Computed values

| Compound | System | Functional | Remark | Peak cross-section of the O K-edge absorption (1st of 4 peaks) [Mb] | Peak cross-section of the O K-edge absorption (2nd of 4 peaks) [Mb] | Peak cross-section of the O K-edge absorption (3rd of 4 peaks) [Mb] | Peak cross-section of the O K-edge absorption (4th of 4 peaks) [Mb] |
|---|---|---|---|---|---|---|---|
| InGaZnO4 (amorphous) | O atom (neighbours Ga at 1.81 Å (which has 4 O), Ga at 1.94 Å (5 O), In at 2.07 Å (5 O)), defect-free, quenched sample 6, 1 eV broadening, energy scale calibrated to ZnO's measured peak | r2SCAN with half a core hole | not checked against measurements; a learned potential made the glass | 0.98 | 0.84 | 0.92 | 0.72 |